Simulation summary

At the r2SCAN with a full core hole level, an O atom (neighbours In at 2.09 Å (which has 5 O), In at 2.10 Å (5 O), Zn at 2.11 Å (5 O), In at 2.20 Å (5 O)) in amorphous In-Zn oxide (In:Zn = 2:1) (defect-free, quenched sample 3, 1 eV broadening, energy scale calibrated to ZnO's measured peak) (remark: such values missed their lab check; a learned potential made the glass) shows an O K-edge absorption onset at a cross section of 0.25 Mb of 531.62 eV, a centre of gravity of the oxygen K-edge X-ray absorption spectrum over 528–548 eV of 538.22 eV, a position of the 1st of 3 absorption peaks at the O K edge of 533.8 eV, an absorption peak position E_peak at the O K edge (peak 2 of 3) of 536.4 eV and an energy of the 3rd of 3 peaks in the O K-edge XAS spectrum of 541.7 eV.
According to harmonic transition-state theory on RPBE//rev-vdW-DF2, the reaction Ir(CH2CHCHCH2)(Cp)* + O* → Ir(CH2CHCCH2)(Cp)* + OH* on Ir(211) (remark: the barrier may be far too high, as the path may not begin at the reactant's lowest pose) has a log10(kf/s⁻¹) at 400 °C, per site at unit coverages of -0.1.
At the r2SCAN+rVV10 level, antipolar Hf0.5Zr0.5O2 (orthorhombic, Pbca, No. 61) with site occupancies of 6.25% La (cation) and 3.12% Cl (anion) (0 GPa, Hf15Zr15La2O62Cl2 quasirandom supercell, single configuration) shows a cell volume per cation of 34.57 Å3.
According to DFT-r2SCAN, Ge at the (11-23)[1-100] symmetric tilt grain boundary in hcp Ru (substituting on the most open Ru site, one solute atom per 0.83 nm²) (remark: this method missed its lab check) has an E_seg relative to a substitutional site in bulk Ru (negative if bound) of -0.86 eV.
At the DFT-r2SCAN level, an O atom (bonded to 1 Ga and 3 Zn; 3.72 Å from the defect) at an O vacancy (charge +2; the missing O was bonded to 3 Zn; nearest metals Zn at 1.8 Å, Zn at 1.9 Å, Ga at 3.0 Å, Ga at 3.1 Å and Ga at 3.2 Å) in amorphous Ga-Zn-O with Ga:Zn = 1:2 (remark: not checked against measurements; a learned potential made the glass; includes a lasting rearrangement of the glass; without the cell's charged background, about 0.2 eV higher per unit of positive charge; with the core hole its sign may differ) shows an O 1s BE shift (initial state only) vs. mean O BE of the defect-free film of 0.56 eV and an O 1s binding energy shift in the initial-state approximation, relative to the same atom without the defect of 0.20 eV.
At the HISS level, interstitial H near the Al2O3/In-terminated InP(001) interface (6.1 Å into the InP from interface 2, the lower cation-terminated (001) face of InP against Al2O3, bonded to 1 P at charge +1, bonded to 1 In at charge -1) (remark: one site in one model; its depth differs with its charge; the same calculation in HSE06 missed its lab check) shows an effective electron correlation energy, U_eff, of the defect in charge state 0 of -0.53 eV.
According to DFT-r2SCAN, substitutionally In-doped w-CdS (P6₃mc), In_Cd at 2.78% site fraction of the Cd sublattice, 5.5×10²⁰ cm⁻³ (periodic dopant array, charge state q = 0, cell fixed to the undoped r2SCAN+rVV10 lattice, no SOC) (remark: the same calculation in HSE06 missed its lab check) has a calculated ΔEg on doping (host-like band edges) of -0.072 eV.
At the optB86b-vdW level, AP-stacked bilayer SnS2 along the sliding path from AbC AcB to AbC BaC (vertical pressure Pz = 8 GPa, site labels in bottom-up order, uppercase anions) (remark: not checked against measurements; this method probably binds layers somewhat too strongly) shows a sliding activation barrier Ea of 91.52 meV per unit cell and a sliding energy barrier per unit area of 7.849 meV/Å^2.
At the r2SCAN on HSE06 geometries level, Al-site Ru (RuAl) in wurtzite aluminum nitride (P6_3mc, #186) (charge 0, spin 1/2, about C1 symmetry, nucleus: Al with 4 N at 1.88 to 1.89 Å, 3.15 Å from the atom with the most spin) (remark: the isotropic part lacks core polarization) shows an isotropic ²⁷Al HFCC of 17.2 MHz and a ²⁷Al dipolar hyperfine coupling b (A∥ = a_iso + 2b) of 1.01 MHz.
At the RPBE//rev-vdW-DF2 level, MoO2Br2* → MoO2Br* + Br* on Mo(321) with 6.3 × 10¹⁴ Br atoms/cm² present beforehand (periodic surface cell of 1.11 square nanometres) (remark: the saddle has no imaginary mode on a rigid slab; the layer rearranges into a higher form than its reference, and a lower one may exist) shows a transition-state level on the energy profile, with the gas-phase reactant as zero of -0.41 eV.
According to ωB97M-V/SMD//B3LYP-D4, Si–Si bond scission by OH⁻ in water for the silicon model cluster Si(SiH3)(OH)2–SiH3 (1 M etchant, 6 more waters treated explicitly, associative channel) (remark: this method missed its lab check) has a ΔG‡ at 25 °C (maximum rise in G from the reactants or any prior minimum) of 53.3 kJ mol⁻¹, a base-10 logarithm of the per-bond Eyring rate in s⁻¹ at 25 °C and an etchant concentration of 1 mol L⁻¹ of 3.5 and a log k2 (Eyring, per bond, k2 in M⁻¹ s⁻¹, 25 °C, infinite dilution) of 7.8.
According to PBEsol on HSE06 geometries, a Ge–F defect pair (GeAl–FO) in α-alumina (R-3c, #167) (charge -1, spin 1/2, about C1 symmetry, nucleus: O with 3 Al at 1.77 to 1.87 Å, 2.72 Å from the atom with the most spin) (remark: this charge is never the stable one) has a ¹⁷O isotropic hyperfine coupling constant of -37.9 MHz, a ¹⁷O anisotropic HFCC A_aniso (A∥ = A_iso + 2A_aniso) of -5.06 MHz, a ¹⁷O quadrupolar coupling constant CQ of 3.16 MHz and a spin-up minus spin-down electron count in the atom's Voronoi cell of 0.046 electrons.
At the r2SCAN+rVV10 level, the band of the Hf-O stretch of O bonded to C and Hf (mixed with the O-C stretch of CH3 bonded to O; 2 modes per cell) at the reacting site before the step O-Hf(OMe)3* → O-HfH(OMe)2* + H2C=O (earlier: Hf(OMe)4 monomer binds at O-H and loses OMe as MeOH) on OH-terminated α-cristobalite SiO2(101) with 4.9 single Si-OH groups per nm² (slab model with a cell area of 1.6 nm²) (remark: less sure, as it couples to atoms that were held) shows an assigned motion's contribution to the vibrational band of 78 %.
At the LAK on r2SCAN geometries level, an O atom (bonded to 2 In, 1 Ga and 1 Zn; 3.38 Å from the defect) at interstitial H (charge -1; as H on metal; nearest metals Ga at 1.6 Å, In at 2.6 Å, Ga at 2.7 Å, Zn at 2.7 Å and Ga at 2.8 Å) in a-InGaZnO (In:Ga:Zn = 2:1:1) (remark: such values missed their lab check; a learned potential made the glass; usually not the lowest form at this charge; the sign means little, as η is near 1) shows a ¹⁷O NMR quadrupolar coupling parameter C_Q of -2.80 MHz.
According to RPBE, Ti-site Mo at the coherently matched interface of TiSi2(001) (C54 structure) with SiO2(0001) (α-quartz, O termination) (a single solute atom per 0.59 nm², 1:1 in-plane cell ratio, misoriented by 0.1°, SiO2 strained -2.9%/-3.4%, shortest axis taken as a and longest as c) (remark: the same calculation in r2SCAN missed its lab check; an idealized interface, with no sites tried inside the SiO2; the conductor would break within itself first; the fracture surfaces are metastable; the bare oxygen-rich face may have a lower form) has a change in Griffith work of interfacial separation per solute atom (Rice-Wang, negative if embrittling), solute on the TiSi2 fracture surface of -0.19 eV.
At the ωB97X-D3(BJ) level, the ligand-exchange pathway from SiHCl3 + Ga(CH3)3 to SiHCl2CH3 + Ga(CH3)2Cl in the gas phase shows a ΔSr(T = 298 K, P = 1 bar) of 8.5 J/(mol K) and a ΔZPE_rxn of 3.9 kJ mol⁻¹.
According to HISS, Ga-site Os (OsGa) in cubic gallium arsenide (spin state with total moment 0 μB for defect charge +1 and 1 μB for defect charge 0) (remark: such values missed their lab check) has a vertical emission energy for recombination of a conduction band electron with the defect in charge state +1 of 0.72 eV, a vertical photoionization energy for electron emission from charge state 0 of 1.08 eV, a vertical PL energy, valence band hole captured by the defect at q = 0 of 0.64 eV and a vertical valence-band-to-defect transition energy, initial charge +1 of 1.00 eV.
At the HISS level, a regular Si-O bond near the interface of SiO2 on the polar faces of GaN (1.3 Å into the amorphous SiO2 from interface 1, the Ga face, (0001), of GaN against SiO2, total charge 0, reaction: Si-O + NH3 → Si-NH2 + H-O) (remark: one path at one site in one model; the molecule starts bonded to another atom; not checked against measurements) shows a forward reaction barrier of 3.59 eV and an energy change of the reaction (products minus reactants) of 0.36 eV.
According to HSE06 ΔSCF on r2SCAN geometries, an O atom (neighbours Ga at 1.86 Å (which has 4 O), Ga at 1.96 Å (4 O), In at 2.06 Å (6 O); 3.01 Å from the defect) at an O vacancy with one H 2.1 Å away (charge -1; as H on metal; the missing O was bonded to 2 In and 1 Ga; the metals nearest to the vacant site are Ga at 1.6 Å, In at 2.0 Å, In at 2.2 Å, In at 3.7 Å and Ga at 3.7 Å) in amorphous In-Ga oxide (In:Ga = 1:1) (remark: not checked against measurements; a learned potential made the glass; it may ionize in a larger cell; metals trap two of the electrons, and in HSE06 such forms are almost never as stable as charge +1; without the cell's charged background, about 0.2 eV higher per unit of positive charge) has a core-electron binding energy shift ΔCEBE of O 1s from the O mean in the defect-free film of -0.53 eV.
At the optB88-vdW//rev-vdW-DF2 level, the reaction Sc(MeCp)3* → Sc(MeCp)2* + (MeCp)* on Al/Sc-terminated Al3Sc(111) precovered with 2.5 CH3CH(CH2)CH3 per nm² (periodic surface cell of 2.03 square nanometres) (remark: the same calculation in rev-vdW-DF2 missed its lab check on clean surfaces' barriers; the barrier may be too high, as the path starts above the reactants' lowest state; any barrier to entering the layer is left out; only an estimate, as no saddle converged) shows a transition-state level on the energy profile, with the gas-phase reactant as zero of -0.56 eV.
At the RPBE//r2SCAN+rVV10 level, a neutral Al atom on Ga's site in clean (2×4)-reconstructed (001) surface of GaP with mixed dimers (2.36 nm² simulation cell) (remark: r2SCAN+rVV10 missed its lab check) shows a total-energy difference E_surface layer − E_6th layer of 0.59 eV, a segregation energy from the sixth atomic layer to the second atomic layer (a fourfold site next to one cation) (negative if favourable) of 0.13 eV, a segregation energy from the sixth atomic layer to the second atomic layer (a fourfold site next to two cations) (negative if favourable) of 0.43 eV, a segregation energy from the sixth atomic layer to the second atomic layer (a threefold site next to one cation) (negative if favourable) of 0.49 eV and a segregation energy from layer 6 to layer 4, negative if favorable of -0.02 eV.
According to DFT-HSE06, a Sb–S defect pair (SbSi–SSi) in c-silicon (charge 0, spin 1/2, about C3v symmetry, nucleus: Si with 1 S at 2.31 Å and 3 Si at 2.33 to 2.35 Å, with the most spin, mean of 3 alike) (remark: the cell is far too small for this state) has a spin-up minus spin-down electron count in the atom's Voronoi cell of 0.090 electrons, a PAW-sphere s spin population of the atom of 0.003 electrons, an integrated p spin density inside the atomic PAW sphere of 0.028 electrons and a d-orbital spin population in the atom's PAW sphere of 0.001 electrons.
At the HSE06 on r2SCAN geometries level, an O atom (bonded to 1 In, 1 Ga and 2 Zn; to 1 In, 1 Ga and 1 Zn without the defect; 2.89 Å from the defect) at an O vacancy with one H 2.1 Å away (charge -1; as H on metal; the missing O was bonded to 1 Ga and 2 Zn; the metals nearest to the vacant site are Zn at 1.4 Å, Ga at 1.6 Å, Zn at 2.8 Å, Zn at 3.4 Å and Zn at 3.6 Å) in am-InGaZnO4 (remark: such values missed their lab check; a learned potential made the glass; metals trap two of the electrons, and in HSE06 such forms are almost never as stable as charge +1) shows a ¹⁷O NMR quadrupolar coupling parameter C_Q of 4.20 MHz.
At the PBEsol ΔSCF on r2SCAN+rVV10 geometries level, a C atom (in C5H9O2; bonded to 3 H and C; one of 3 alike) of reacted tBuCOOH (split into C5H9O2 (on Hf) and H (on O)) on (-111)-oriented monoclinic HfO2 after surface hydroxylation (2.3 × 10¹⁴ terminal and 2.3 × 10¹⁴ bridging OH groups/cm²) (adsorbed at a surface density of 0.76 × 10¹⁴ per cm²) (remark: not checked against measurements; other products may be lower) shows a core-level C 1s binding-energy shift (relative to C bonded to 3 H and C in gaseous tBuCOOH, a mean over 3 such atoms) of -0.65 eV.